| Formula | Space group | Case | Theory | Remark | Result |
|---|---|---|---|---|---|
| Cs2InBr3Cl2 | Cm | - | PBEsol | - | effective mass of electrons 0.53 m_e |
| LaGa3 | C2/m | - | PET-OMAD-S (machine-learned potential) | - | average volume per atom 20.9 Å^3/atom |
| HfZrN2(100) slab | Pmmn | 14.1 Å thick layer | LDA | - | mean density of states in a window of roughly ±0.2 eV centred on E_F 0.424 states/eV per atom |
| KNi2Sb2P2(100) slab | Immm | 6.3 Å thick layer | LDA | - | mean density of states in a window of roughly ±0.2 eV centred on E_F 0.565 states/eV per atom |
| Sr2ZnNAs(100) slab | P21/m | 6.5 Å thick layer | HSE12s | - | theoretical E_gap 0.90 eV |
| InGa3AsSb3 | Pmm2 | neutral arsenic vacancy (V(As)), 32-atom supercell, referenced to the pure elements | LDA | doubtful: it includes the strain energy of another functional's geometry | formation energy 2.62 eV |
| SrTiF5 | C2/c | neutral Ti vacancy, 28-atom cell, from the pure elements | HSE06 | doubtful: it includes the strain energy of another functional's geometry | formation energy 6.44 eV |
| RuAl5 | I4/mcm | - | HSE06 | - | bulk modulus B_0 113 GPa |
| SiBiTe3 | - | lead atom occupying a bismuth lattice site (Pb(Bi)) in a sheet, 1 out of 6 | r²SCAN+rVV10 | doubtful: it includes the strain energy of another functional's geometry | substitution energy 0.19 eV |
| Ba3Fe2AlO9 | P-3m1 | strontium atom occupying a barium lattice site (Sr(Ba)) (site 2 of 2), 1 out of 9 | LDA | - | mean density of states in a window of roughly ±0.4 eV centred on E_F 0.250 states/eV per atom; spin polarisation near the Fermi level 10.72 %; total magnetic moment per cell 20.93 μB; largest local magnetic moment (spin contribution) 3.554 μB |
| V5RuGa2 | P-4m2 | iron atom occupying a vanadium lattice site (Fe(V)) (site 1 of 2), 1 out of 20 | PBEsol | - | substitution energy 0.12 eV |
| CdHg2Se2Te | Cm | sulfur atom occupying a tellurium lattice site (S(Te)), 1 out of 6 | r²SCAN+D3(BJ) | - | substitution energy -0.31 eV |